Within r2SCAN, ordered In0.75Al0.25As0.25Sb0.75 (space group Cm) is found to have a D_calc of 5.279 g/cm³, an average nearest-neighbour interatomic distance of 2.668 Å, a cell length a of 14.87 Å, a b-axis length of 4.492 Å, a cell parameter along the c axis of 7.759 Å and a conventional unit-cell parameter β of 99.86 °.
MoNb4CN4 (space group P3m1) was studied in r2SCAN, where its D_calc equals 8.222 g/cm³, its average nearest-neighbour interatomic distance equals 2.202 Å, its cell length a equals 2.954 Å, its cell parameter along the c axis equals 14.31 Å and its mean Mo-site bond distance (CN = 6) equals 2.180 Å.